O4 Tb1 V1 (I4_1/amd) by PBEsol, with HSE06's band energies => weighted hole mobility, the mobility times the density-of-states mass to the power 3/2 30 cm²/(V s), hole mobility in the basal plane, where the crystal is tetragonal, trigonal or hexagonal 2 cm²/(V s)
Bi1 La3 S6 (R-3) by PBEsol, with HSE06's band energies => weighted hole mobility, the mobility times the density-of-states mass to the power 3/2 32 cm²/(V s), hole mobility in the basal plane, where the crystal is tetragonal, trigonal or hexagonal 6 cm²/(V s)
Ga1 Se1 (P-6m2) by PBEsol, with HSE06's band energies => weighted hole mobility, the mobility times the density-of-states mass to the power 3/2 55 cm²/(V s), hole mobility in the basal plane 57 cm²/(V s)